Calculated properties

| Crystal | Space group | Method | Formation energy from the elements [eV/atom] |
|---|---|---|---|
| Sr2Rh4ZnSb3 | P-4m2 | DFT-r2SCAN | -0.75 |
| MgCu5Ga2 | P4/mmm | DFT-r2SCAN | -0.10 |
| Sc2AuSi2 | C2/m | DFT-r2SCAN | -0.79 |
| CuNiV4O12 | C2 | r2SCAN+U | -2.04 |
| Cr2NiRh2 | C2/m | DFT-r2SCAN | -0.03 |
| YCoSn3 | Cmmm | DFT-r2SCAN | -0.32 |
| ScHf2 | C2/c | DFT-r2SCAN | 0.00 |
| RbCu2HfCl8 | P-1 | r2SCAN+U+rVV10 | -1.55 |
| C5H5NO3SZn | P2_1/c | r2SCAN+rVV10 | -0.46 |
| Y2AgGe | Amm2 | DFT-r2SCAN | -0.66 |
| LaYAl6 | P-6m2 | DFT-r2SCAN | -0.46 |
| VPd5 | Amm2 | DFT-r2SCAN | -0.18 |
| Ag2SbTe5 | P-1 | r2SCAN+rVV10 | 0.02 |
| RuOsSb4 | P2/m | DFT-r2SCAN | -0.17 |
| Rb2LiYbF6 | Fm-3m | DFT-r2SCAN | -3.48 |
| Rb3Sm2TbTe6 | C2/m | r2SCAN+rVV10 | -1.67 |
| Sr2Pd2Zn3 | C2/m | DFT-r2SCAN | -0.52 |
| ScNiPt4Ga2 | P4/mmm | DFT-r2SCAN | -0.76 |
| CrMn3Rh12 | P4/mmm | DFT-r2SCAN | -0.20 |
| Pd8PtTe2 | C2/m | DFT-r2SCAN | -0.19 |
| Cs2KV2F7 | I4/mmm | r2SCAN+U | -3.04 |
| NiIrB | Fdd2 | DFT-r2SCAN | -0.22 |
| Sc3Pt | Pnma | DFT-r2SCAN | -0.76 |
| V3NiAl2C | Fd-3m | DFT-r2SCAN | -0.56 |
| ScPd6In5 | Cmmm | DFT-r2SCAN | -0.67 |
| KCu2TiCl8 | P-1 | r2SCAN+U+rVV10 | -1.37 |
| AgV2(PO4)(P2O7) | C2/c | r2SCAN+U | -2.36 |
| TlVBr4 | C2/m | r2SCAN+U+rVV10 | -0.97 |
| Cs3ThI7 | Cm | r2SCAN+rVV10 | -1.58 |
| CaGaSb | Cmcm | r2SCAN+rVV10 | -0.79 |
| TiAu3Zn | C2/m | DFT-r2SCAN | -0.31 |
| MnAu8In2 | C2/m | DFT-r2SCAN | -0.14 |